Compound & Symmetry & System & Theory & Remark & Result & experiment \\
\hline
TaNb5Ru6 & No. 71 & (001) slab, 12.6 Å film & HSE & - & calculated E_gap 0.00 eV & - \\
K2LiCrF6 & No. 225 & Cr-site Pt, 1 in 4 & HSE & - & calculated largest Eg near the Fermi energy 2.865 eV; calculated energy gap between occupied and unoccupied states 2.865 eV; net spin magnetization integrated over the cell 10 μ_B; largest local spin magnetic moment μ_spin 2.857 μ_B & - \\
gamma-WO3 & - & - & r²SCAN & - & formation energy -2.31 eV atom⁻¹ & formation enthalpy -201.45 kcal/mol (298 K, yellow form) \\
WMoSSe3 & - & free-standing 2D crystal & HISS & doubtful & VBM depth below vacuum 6.12 eV & - \\
GaAl2B2P5 & No. 44 & - & r²SCAN & - & volume per atom 16.5 A^3/atom & - \\
NbS2 & No. 187 & free-standing 2D crystal, 3 layers & DFT-LDA & - & work function 6.36 eV & - \\
Ca4SnP & No. 123 & (101) slab, 4.1 Å film & r²SCAN & - & electronic density of states near the Fermi level (within about 0.2 eV) 0.651 states/eV per atom & - \\
Ac2ZnMnO6 & No. 12 & neutral F interstitial, 30-atom cell & GGA-PBEsol & - & net spin magnetization integrated over the cell 8 μ_B; largest local spin magnetic moment μ_spin 2.443 μ_B & - \\
CaTaPd6 & No. 123 & Pd-site In (next to 4 Ca and 8 Pd), 1 in 24 & r2SCAN+SOC & doubtful: it includes the strain energy of another functional's geometry & energy of substitution 0.04 eV & - \\
Ag3CuAl3 & No. 107 & (110) slab, 8.4 Å film & GGA-PBEsol & doubtful: the k-mesh, or the interpolation on it, may be too coarse & work function 4.48 eV & - \\
YSc2In2N5 & C2/m & - & HSE & - & calculated E_gap 2.52 eV & - \\
SnGeSeTe & No. 160 & (010) slab, 6.3 Å film & GGA-PBEsol & - & VBM depth below vacuum 4.55 eV & - \\